C diffusion along the coherent interface of Cu(111) with two sheets of h-BN, surface cell ratio 1:1, misorientation 0°, ε1 = 0.7% and ε2 = 0.7% in BN / r²SCAN+rVV10 (remark: the same calculation in r2SCAN missed its lab check; an idealized interface) / migration barrier of the interstitial C (along [-101]) 0.31 eV / migration barrier of the interstitial C (along [1-21]) 0.31 eV